Simulation summary

PET-MAD gives a (001) slab of Rh2YSi2 (space group I4/mmm) an adsorption energy of whole H2 by a learned potential, which relaxed the structures of -0.08 eV.